DFT results

Q: What does PBE give for KInSnS4 in P2/m?
A: The total magnetic moment per atom is 0.00 μ_B/atom.

Q: What does PBE give for intermetallic Zr$_2$Ta$_3$Os$_2$Ir$_3$ in #71?
A: The total magnetic moment per atom is 0.00 μ_B/atom.

Q: What does r2SCAN give for PbHfO$_3$ (lead hafnium oxide) in #12?
A: The total magnetic moment per atom is 0.00 μ_B/atom.

Q: What does PBE give for Re$_2$B$_3$ (rhenium boride) in #194?
A: The total magnetic moment per atom is 0.00 μ_B/atom.